Task: estimate the PBE0-D3(BJ)/SMD//B3LYP-D4 result for Si-O bond breaking by HF₂⁻(aq) in SiO₂ modeled as a Si(OH)₂F-OSiH₃ cluster (3 further explicit waters, etchant at 1 mol/L, associative path) (remark: this method missed its lab check).
Answer: Gibbs free energy barrier at 25 °C (largest rise from the reactants or any preceding minimum) 43.4 kJ/mol and log10 of the Eyring rate constant per bond (s⁻¹) at 25 °C and 1 M etchant 5.2

Task: estimate the ωB97M-V/SMD//B3LYP-D4 result for the aqueous cleavage of the Si-O bond of Si(C3H7)(OH)2-OSiH3 (a cluster model of a low-k film or a silane's monolayer) by F⁻ (3 further explicit waters, etchant at 1 mol/L, associative path) (remark: this method missed its lab check).
Answer: Gibbs free energy barrier at 25 °C (largest rise from the reactants or any preceding minimum) 65.8 kJ/mol, log10 of the Eyring rate constant per bond (s⁻¹) at 25 °C and 1 M etchant 1.3 and log k2 (Eyring, per bond, k2 in M⁻¹ s⁻¹, 25 °C, infinite dilution) 1.3